When one Ga atom on suspended single-layer 1H-WSe₂ with a pair of neighbouring V_Se in the upper face (at the energy maximum along the penetration reaction coordinate) is calculated with r2SCAN+rVV10, the height above the sheet's mid-plane is -2.23 Å, the Bader charge of Ga is 0.71 e, the Hirshfeld moment of Ga is 0.19 μB, the net spin moment is 1 μB, the shortest Ga-Se distance is 2.25 Å and the shortest Ga-W distance is 2.53 Å.
When lone yttrium atom on a free-standing one-layer 1H-MoTe₂ membrane with one missing Te atom in the top face (at the energy maximum along the penetration reaction coordinate) is calculated with r2SCAN+rVV10 (remark: the highest hop lies on one face, not in the crossing), the height above the sheet's mid-plane is -3.78 Å, the Bader charge of Y is 1.59 e, the Hirshfeld moment of Y is 0.02 μB, the net spin moment is 1 μB, the shortest Y-Te distance is 2.69 Å and the deformation energy of the sheet is 3.84 eV.
When the system of one C atom and an unsupported 1H-WSe₂ monolayer with one vacant Se site in its upper face (activated complex for permeation) is calculated with r2SCAN+rVV10 (remark: bonds of the sheet break open), the height above the sheet's mid-plane is -1.45 Å, the Bader charge of C is -0.75 e, the magnetic moment in the PAW sphere of C is 0.00 μB, the shortest distance from the guest C to the sheet's Se is 1.89 Å, the shortest distance from the guest C to the sheet's W is 1.94 Å and the largest displacement of an atom of the sheet is 0.68 Å.
We ran r2SCAN+rVV10 on one Ca atom on free-standing monolayer 1T-PtSe2 with one Se vacancy in the upper face (where it lands from above) (remark: this method missed its lab check) and found that its height above the sheet's mid-plane is 1.81 Å.
When Pb adatom on free-standing O-doped 1H-WS₂ monolayer (one upper-face S replaced by O) (relaxed adsorption geometry, approach from above) is calculated with r2SCAN+rVV10 (remark: this method missed its lab check), the height above the sheet's mid-plane is 3.53 Å.
We ran r2SCAN+rVV10 on one K adatom on free-standing monolayer 1T-PtSe₂ with one Pt vacancy (at the energy maximum along the penetration reaction coordinate) and found that its height above the sheet's mid-plane is 1.04 Å, its Bader charge of K is 0.78 e, its shortest K-Se distance is 2.93 Å and its deformation energy of the sheet is 2.09 eV.
When one Ne atom on free-standing monolayer h-BN with a triangular 16-atom hole (ten B and six N) whose 12 rim atoms are replaced by O (the relaxed defect's two sides differ, and one is called the upper, in its physisorption well on the upper side) is calculated with r2SCAN+rVV10, the height above the sheet's mid-plane is 1.84 Å, the lateral distance from the defect's centre is 2.96 Å, the Bader charge of Ne is -0.01 e, the shortest distance from the guest Ne to the sheet's O is 3.08 Å, the shortest distance from the guest Ne to the sheet's B is 3.38 Å and the largest displacement of an atom of the sheet is 0.05 Å.
We ran r2SCAN+rVV10 on one C atom on free-standing monolayer h-BN with a Stone-Wales defect (the relaxed defect's two sides differ, and one is called the upper, at a site where it displaces an atom of the sheet) (remark: bonds of the sheet break open; new bonds form within the sheet; the atom heals the defect) and found that its height above the sheet's mid-plane is 0.46 Å, its lateral distance from the defect's centre is 0.95 Å, its shortest distance from the guest C to the sheet's N is 1.35 Å and its shortest distance from the guest C to the sheet's B is 1.55 Å.
When one Ca atom on free-standing monolayer 1T-SnS2 with one S vacancy in the upper face (at the transition state for passing through) is calculated with r2SCAN+rVV10, the height above the sheet's mid-plane is -3.29 Å, the Bader charge of Ca is 1.54 e, the Hirshfeld moment of Ca is 0.00 μB, the net spin moment is 0.0 μB, the shortest Ca-S distance is 2.61 Å and the deformation energy of the sheet is 3.60 eV.
We ran r2SCAN+rVV10 on Cs adatom on free-standing O-doped 1H-WSe₂ monolayer (one upper-face Se replaced by O) (adsorbed from below) (remark: this method missed its lab check) and found that its height above the sheet's mid-plane is -4.60 Å.
When single Cs atom on S-deficient freestanding monolayer GaS, one S atom removed from the top surface (at the energy maximum along the penetration reaction coordinate) is calculated with r2SCAN+rVV10, the height above the sheet's mid-plane is -0.01 Å, the Bader charge of Cs is 0.68 e, the Hirshfeld moment of Cs is 0.05 μB, the net spin moment is 1 μB, the shortest Cs-Ga distance is 2.83 Å and the shortest Cs-S distance is 3.19 Å.
When Re single atom + V_Se(top) in free-standing 1T-HfSe₂ monolayer (relaxed adsorption geometry, approach from above) is calculated with r2SCAN+rVV10 (remark: this method missed its lab check), the height above the sheet's mid-plane is 1.65 Å.